With hybrid DFT (HSE06), we obtain for cubic barium chloride a calculated band gap of 6.91 eV.
With DFT (r2SCAN), we obtain for In15 O24 Zn1 [R-3, rhombohedral] (remark: the magnetic order is undecided) a maximum atomic magnetic moment μ$_{max}$ of 0.15 Bohr magnetons, a saturation magnetization of 0.02 T and a FM stabilisation energy against the most favourable competing order of 0.0 meV per magnetic atom.
With r2SCAN+U+rVV10, we obtain for ordered Na$_{0.4}$Li$_{0.6}$FeO$_{2}$ [R-3m, rhombohedral] a calculated minimum direct band gap of 2.00 eV.
With hybrid DFT (HSE06), we obtain for As1 Ca1 I1 Mg1 [P3m1, trigonal] a calculated band gap of 2.73 eV.
With DFT (r2SCAN), we obtain for Bi2 N4 Ta9 [P-3, trigonal] a magnetic moment per atom of 0.00 μB/atom.
With DFT (r2SCAN), we obtain for Bi1 Rh2 Te3 [Pc, monoclinic] an average volume per atom of 23.3 A^3/atom.
As measured, In (I4/mmm) has a cohesive energy of 2.52 eV per atom (0 K). As measured, In (face-centred tetragonal, I4/mmm) has a density of 7.3 g/cm³ (293.2 K). Calculations on In [Cmcm] with r2SCAN+rVV10 yield a density of 7.26 g/cm^3, an energy above the convex hull of competing phases of -10 meV/atom, an atomisation energy per atom of 2.66 eV per atom and a total DOS at the Fermi energy of 0.37 per eV per atom.
Calculations on KSr3Ir2Ta2O12 [Pn-3] with DFT (r2SCAN) yield an average volume per atom of 12.6 A^3/atom.